Calculations on the loss of one H atom from adsorbed HCHO to the Si/Ti-terminated Ti<sub>5</sub>Si<sub>3</sub>(0001) surface, leaving HCO* and H* with rev-vdW-DF2 (remark: this method missed its lab check; the program warned about an electronic state) yield an energy barrier for the surface reaction from the adsorbed initial state of 0.79 eV and an E<sub>TS</sub> − E(gas-phase reactant) of -2.37 eV.